Calculated properties

Calculations on Mn<sub>2</sub>Rh<sub>2</sub>Ir (space group I4/mmm, no. 139) with DFT-PBE yield a largest local moment of 2.77 Bohr magnetons, a magnetization of 0.00 T, an absolute DOS spin polarization at E<sub>F</sub> of 0.0 % and an E(lowest non-FM order) − E(FM) of -378 meV per magnetic atom. Calculations on Lu<sub>4</sub>CuFe<sub>3</sub>O<sub>12</sub> (space group P-1, no. 2) with r2SCAN+U yield a crystal density of 8.61 g/cm3 and an energy relative to competing phases of 7 meV per atom. With DFT-r2SCAN, we obtain for CeSi (space group Pnma, no. 62) a crystal density of 5.71 g/cm3, an atomisation energy per atom of 5.06 eV per atom and a density of states at the Fermi level of 1.01 per eV per atom. In experiments on it, the density is 5.67 g/cm³ (X-ray density). Calculations on AsCl<sub>5</sub> (space group P-43m, no. 215) with DFT-r2SCAN yield a formation enthalpy of -0.6 eV per atom. With DFT-r2SCAN, we obtain for Mn2FeCo2Ge (space group P-3m1) a formation enthalpy of -0.1 eV per atom. With r2SCAN+U+rVV10, we obtain for Rb2NbVCl6 (space group P-3m1) a volume per atom of 26 Å³ per atom. Calculations on CoAl2CrO6 (space group R3) with DFT-PBE yield a theoretical VBM–CBM gap of 1.2 eV. With r2SCAN+U, we obtain for TiF<sub>3</sub> (space group Cmmm, no. 65) a largest local moment of 0.72 Bohr magnetons, a magnetization of 0.00 T and an E(lowest non-FM order) − E(FM) of -17 meV per magnetic atom.